the study of doping limits (r²SCAN+rVV10, against HSE06's band edges) predicts that Cu4GeP8 (I4_1/a) has an n-type doping limit below the CBM of 0.54 eV, a p-type doping limit above the VBM of 0.22 eV and a lower of the n-type and p-type doping limits of 0.22 eV.
DFT (r2SCAN) gives the (10-12) surface of Ti4SiN2 (P63/mmc) a workfunction of 3.64 eV.
r²SCAN+rVV10 predicts that Na3Os4O12 (Im-3) has a net spin moment of 0.00 μB per atom.
revTPSS predicts that YGe64 (P-43m) has a net spin moment of 0.00 μB per atom.
r²SCAN+rVV10 predicts that Bi4As2Se3 (P-3m1) has a modulus of rigidity of 28 GPa and an elastic modulus (E) of 69 GPa.
DFT (r2SCAN) gives Ba3Pt2Zn2As4 (C2/m) a formation energy from the elements of -0.91 eV atom⁻¹.
r²SCAN+rVV10 predicts that PdIn7As8S32 (C2) has a theoretical bandgap of 0.58 eV.
DFT (r2SCAN) predicts that alpha-K2CO3 (11-22) (remark: perhaps lowered by a distortion) has a surface energy σ of 0.30 J/m².
r²SCAN+rVV10 gives Cd11Zn4HfTe16 (I-42m) a bulk elastic modulus of 44 GPa.
DFT (r2SCAN) predicts that Hf15RuO32 (P1) has a bulk elastic modulus of 201 GPa.
DFT (r2SCAN) gives Ca2Ir2Si (C2/c) a formation energy from the elements of -0.81 eV atom⁻¹.
r²SCAN+rVV10 predicts that Mg2Cd2TeSe3 (C2) has a formation energy from the elements of -1.00 eV atom⁻¹.
DFT (r2SCAN) gives Ga5As3Te3 (132) (Pmm2) a non-dissociative CH4 adsorption energy with the r2SCAN functional of -0.06 eV.
hybrid DFT (HSE06) predicts that ZnBeS2 (R3m) has a theoretical bandgap of 3.89 eV.
DFT (r2SCAN) predicts that HfTa2N (P4/nmm) has a formation energy E_f of the most favorable swap defect between two different elements of 1.47 eV.
DFT (r2SCAN) gives the (310) surface of MnFe3Co4 (Im-3m) a surface energy σ of 2.91 J/m².